| Compound | Symmetry | Method | Average volume per atom [Å³ per atom] |
|---|---|---|---|
| Y2PtIn8 | P4/mmm, no. 123 | r2SCAN | 23.8 |
| VMnB4 | P6/mmm, no. 191 | r2SCAN | 7.8 |
| K2MgZnP2 | Ibam, no. 72 | r2SCAN | 23.6 |
| Y5AuAl4 | P4/mmm, no. 123 | r2SCAN | 23.4 |
| BP2H5 | P1, no. 1 | r²SCAN+rVV10 | 11.2 |
| Ag2Zn3Al3 | C2/m, no. 12 | r2SCAN | 16.0 |
| Ca2LaMoO6 | P-1, no. 2 | r²SCAN+U | 15.0 |
| PtTeCl | P42/mmc | r²SCAN+rVV10 | 25.7 |
| C11H19Cl2NO3RuS2 | P-1, no. 2 | r²SCAN+rVV10 | 10.5 |
| Ba2Pt8Ge | Amm2, no. 38 | r2SCAN | 19.8 |
| Bi(BF4)3 | P63/m, no. 176 | r2SCAN | 12.5 |
| C10H14CuO4 | P21/c, no. 14 | r²SCAN+rVV10 | 8.6 |
| Rb2LiInBi2 | Ibam, no. 72 | r²SCAN+rVV10 | 35.5 |
| Ba8PdPt4 | Cm, no. 8 | r2SCAN | 38.3 |
| Sr3FeRuO7 | I4mm, no. 107 | r²SCAN+U | 13.2 |
| Sc4Pt2Al | R-3m, no. 166 | r2SCAN | 19.9 |